Mo12Co3Ir in Fm-3, no. 202; PET-OMat-S (machine-learned potential); bulk modulus: 254 GPa
BaMgZn2Ga2 in P-3m1, no. 164; r²SCAN+SOC; density of states within about 0.2 eV of the Fermi level: 0.420 states/eV per atom
SrCaZn2Sn2 in P3m1, no. 156, (11-20) surface plane, 7.0 Å film; vdW-DF2; density of states within about 0.2 eV of the Fermi level: 0.387 states/eV per atom
Ca4Zn3In in I4/mmm, no. 139, (100) surface plane, 5.2 Å film; r²SCAN+D3(BJ)-ATM; density of states within about 0.2 eV of the Fermi level: 0.519 states/eV per atom
Pd5Zn6 in C2/m; DFT-PBEsol (remark: doubtful: it relaxed to a cell whose proportions differ from the given one's by over 8%); lowest optical phonon at the zone centre (negative if imaginary): 58.13 cm⁻¹
Ti2Pt3Cu3 in R32, (10-10) surface, 4.0 Å film; HSE12s; work function: 4.2 eV
CaSn2Te3 in P-3m1, (10-10) surface, 7.7 Å film; hybrid DFT (HSE06); mean distance to the nearest neighbour: 2.934 Å; distance between the film's outermost nuclei: 6.458 Å; shortest distance between two atoms: 2.836 Å
Sr2Zn4Ga3Ge in C222, no. 21, neutral Zn antisite on the Ga site (5-fold site), 30-atom cell, from the pure elements; hybrid DFT (HSE06) (remark: doubtful: it includes the strain energy of another functional's geometry); defect formation energy: 0.5 eV
NpS2 in P4/nmm, no. 129, (001) surface plane, 14.9 Å film; DFT-PBEsol; net moment: 1.2 μB per atom
Y2Au2Bi in P4/mbm, no. 127; optB88-vdW; density of states within about 0.2 eV of the Fermi level: 0.571 states/eV per atom
Cd5Zn2STe6 in P1, neutral Cd vacancy (site 4 of 5), 28-atom cell; AM05; computed widest gap near the Fermi level: 0.883 eV; computed gap between filled and empty levels: 0.000 eV
NaMg2AlSe4 in I-42m, (100) surface, 12.6 Å film; DFT-PBEsol; surface energy: 0.6 J/m²
CrS2 in R3m, no. 160, sheet, 4 layers; HISS; computed band gap: 1.0 eV
PdFe6 in C2/m, no. 12; PBEsol+DMFT; largest lasting moment of a d shell in the paramagnet: 2.110 μB; largest instantaneous moment of a d shell: 2.520 μB
CdZnS2 in Cm, no. 8, (010) surface plane, 9.8 Å film; DFT-PBEsol; computed band gap: 1.9 eV
AgZn2Ga in R3m, (11-20) surface, 8.7 Å film; TM; work function: 4.1 eV
Sc2HfGa5 in I4mm, no. 107, neutral Ga antisite on the Hf site, 64-atom cell; vdW-DF3-opt2; density of states within about 0.4 eV of the Fermi level: 0.484 states/eV per atom
RbCdGeAs2 in P-1, no. 2, (110) surface plane, 12.5 Å film; hybrid DFT (HSE06); ionization potential: 4.0 eV
Ga2Ge2O7 in P21/c, no. 14; r²SCAN+D3(BJ)-ATM; mean electron mass: 0.31 electron masses
Ir6Zn5Ge in Cmmm, no. 65, (010) surface plane, 6.4 Å film; DFT (r2SCAN); work function: 5.0 eV
Rh2Pt in P-3m1, no. 164; SevenNet-l3i5 (machine-learned potential); energy of formation: 0.0 eV per atom
Ni4Cu3Zn in I4/mmm, no. 139, Zn-site Ga, 1 in 4; DFT (r2SCAN); lattice constant a: 3.971 Å; lattice constant c: 11.21 Å; mean distance from the doped site to its 8 nearest neighbours: 2.421 Å; change in volume per atom: 0.082 %
CaRuZn in C2/m, no. 12, Ca-site Zr, 1 in 12; hybrid DFT (HSE06) (remark: doubtful: this method may have relaxed the cell to another structure than the given one); substitution energy: -0.2 eV
Al2PN in Cm, no. 8; HSE06@PBE; computed band gap: 3.1 eV
Sc2SSe2 in Immm, As substituting for Se, 4.17% As; hybrid DFT (HSE06); computed widest gap near the Fermi level: 0.809 eV
BaPtCu in P-6m2, no. 187, neutral vacancy on the Cu sublattice, 24-atom cell, from the pure elements; PET-OMAD-S (machine-learned potential); defect formation energy: 0.6 eV
Zn3GeTe2F6 in C2, no. 5; hybrid DFT (HSE06); energy of formation: -1.9 eV per atom
MnAgZn in P4/nmm, no. 129, (100) surface plane, 6.9 Å film; DFT (LDA) (remark: doubtful); density of states within about 0.2 eV of the Fermi level: 0.602 states/eV per atom; spin polarisation near the Fermi level: -5.42 %; largest spin moment on one atom: 3.248 μB
RbMgCrBr6 in P312, no. 149, (11-20) surface plane, 6.6 Å film; r²SCAN+rVV10; electron affinity: 5.7 eV
Ta3In, (110) film, about 7 Å thick; hybrid DFT (HSE06); work function: 4.8 eV
Pd5Ni in P4/mmm, (110) surface, 7.7 Å film; HISS; net moment: 0.5 μB per atom
Pt4Si in P4/nmm, no. 129, (100) surface plane, 3.9 Å film; r²SCAN+D3(BJ); surface energy: 2.2 J/m²